Calculated properties

## Ba1 P4 Re4 Y1 [P4/mmm], under 3 GPa
HSE results
density of states within about 0.2 eV of the Fermi level: 0.361 states/eV per atom
shear modulus (Hill average): 42.15 GPa
Young's modulus (Hill average): 114.5 GPa
elastic constant C11: 312.8 GPa
elastic constant C12: 77.27 GPa
elastic constant C13: 81.85 GPa

## Ag1 Hf1 Zr1 [P4/nmm]
WC results
density of states within about 0.2 eV of the Fermi level: 0.610 states/eV per atom